phonons at Γ and the response to a field (r2SCAN+rVV10) run on AuAlTe2 in Ibam, temperature: 900, bands: hse06, carriers: electrons, doping: 19 finished: AMSET input static dielectric constant ε_0 = 9.6, effective polar optical phonon energy = 36 meV
phonons at Γ and the response to a field (r2SCAN) run on La3Cu3BiSb3 in R3c, temperature: 900, bands: hse06, carriers: holes, doping: 19 finished: AMSET input static dielectric constant ε_0 = 28.5, effective polar optical phonon energy = 16 meV
phonons at Γ and the response to a field (r2SCAN) run on CaLuCuZn3As4 in P3m1, temperature: 900, bands: hse06, carriers: electrons, doping: 19 finished: AMSET input static dielectric constant ε_0 = 22.6, effective polar optical phonon energy = 26 meV
phonons at Γ and the response to a field (r2SCAN+rVV10) run on TlCuHfTe3 in Pnma finished: AMSET input static dielectric constant ε_0 = 34.5, effective polar optical phonon energy = 13 meV
phonons at Γ and the response to a field (r2SCAN) run on CsNbMoTe4 in Pbcm, temperature: 600, bands: hse06, carriers: holes, doping: 19 finished: AMSET input static dielectric constant ε_0 = 13.3, effective polar optical phonon energy = 10 meV
phonons at Γ and the response to a field (r2SCAN) run on SrPt4As6 in C2/c finished: AMSET input static dielectric constant ε_0 = 25.7, effective polar optical phonon energy = 18 meV
phonons at Γ and the response to a field (r2SCAN) run on kesterite Cu2ZnGeS4 finished: AMSET input static dielectric constant ε_0 = 10.4, effective polar optical phonon energy = 39 meV
phonons at Γ and the response to a field (r2SCAN) run on Pd3TeO6 in C2/m, temperature: 900, bands: hse06, carriers: electrons, doping: 19 finished: AMSET input static dielectric constant ε_0 = 12.0, effective polar optical phonon energy = 45 meV